DFT results

Calculations on the reaction Ni(iPr-amd)2* → Ni(iPr-amd)* + iPr-amd* on Al/Ni-terminated NiAl(110) precovered with 3.0 C2H5 per nm² (1.64 nm² cell, iPr-amd: N,N'-diisopropylacetamidinate) with rev-vdW-DF2 (remark: the surface itself rearranges; DFT didn't follow the whole path) yield a Ni-N distance in the transition state (breaking bond) of 1.99 Å, a magnitude of the transition state's imaginary frequency (rigid slab) of 53 cm-1, a net Bader charge on the adsorbate in the transition state of -1.26 e and a zero-point correction to the forward barrier of 0.00 eV.